DFT-r2SCAN run on YGa4N5 [C2/m] finished: average electron effective mass = 0.17 mₑ